1. MgTi₂Ir₂ (P4/mbm, #127): r2SCAN (ρλ)_max (worst transport axis) 15.0 ×10⁻¹⁶ Ω m²
2. Sr₄LaIn₅ (P4/mmm, #123): r2SCAN (ρλ)_max (worst transport axis) 24.6 ×10⁻¹⁶ Ω m²
3. Sc3MgPt2 (P4/mmm): r2SCAN (ρλ)_max (worst transport axis) 25.2 ×10⁻¹⁶ Ω m²
4. SrLa2 (P-3m1): r2SCAN (ρλ)_max (worst transport axis) 44.4 ×10⁻¹⁶ Ω m²
5. SrRh₃B₂ (P6/mmm, #191): r2SCAN (ρλ)_max (worst transport axis) 28.7 ×10⁻¹⁶ Ω m²
6. MoNi12Sn3 (P4/mmm): r2SCAN (ρλ)_max (worst transport axis) 44.9 ×10⁻¹⁶ Ω m², degree of transport spin polarisation 13 %
7. Y₃Pd₂Cu₄ (C2/m, #12): r2SCAN (ρλ)_max (worst transport axis) 17.3 ×10⁻¹⁶ Ω m²
8. V₃GaC₂ (P6₃/mmc, #194): r2SCAN (ρλ)_max (worst transport axis) 33.5 ×10⁻¹⁶ Ω m²
9. LaPtGe (Imm2, #44): r2SCAN (ρλ)_max (worst transport axis) 37.0 ×10⁻¹⁶ Ω m²
10. Rb3LiZn2F9 (P-3m1): r2SCAN (ρλ)_max (worst transport axis) 234 ×10⁻¹⁶ Ω m², degree of transport spin polarisation -100 %
11. BiGaTi2S6 (P21/m): r2SCAN (ρλ)_max (worst transport axis) 594 ×10⁻¹⁶ Ω m², degree of transport spin polarisation 100 %
12. Ti₂Fe₃Zn (P6₃/mmc, #194): r2SCAN (ρλ)_max (worst transport axis) 16.8 ×10⁻¹⁶ Ω m², degree of transport spin polarisation 25 %
13. La₄Ni₂Pd (Cc, #9): r2SCAN (ρλ)_max (worst transport axis) 54.8 ×10⁻¹⁶ Ω m²
14. Ca₂Zn₂Ge₃ (Cmcm, #63): r2SCAN (ρλ)_max (worst transport axis) 63.2 ×10⁻¹⁶ Ω m²
15. TaRh₃Zn₂ (P4/mmm, #123): r2SCAN (ρλ)_max (worst transport axis) 39.5 ×10⁻¹⁶ Ω m²
16. NiPdSn₄ (P4/mmm, #123): r2SCAN (ρλ)_max (worst transport axis) 13.2 ×10⁻¹⁶ Ω m²